Calculated properties

RPBE//r2SCAN+rVV10 predicts that the reaction O-H* + O-WCl5* → (O)2WCl4* + HCl (later ligand exchange; following O-H* + WCl6 → O-WCl5* + HCl; the grafted W is bonded to one O of the surface) on non-crystalline SiO<sub>2</sub> with 4.1 surface OH per nm² (1.45 nm² supercell) (remark: r2SCAN+rVV10 missed its lab check on barriers; may be largely strain; one patch of a glass that a learned potential made) has an E<sub>a</sub> of 1.98 eV and a reverse reaction barrier relative to the adsorbed product state of 1.47 eV.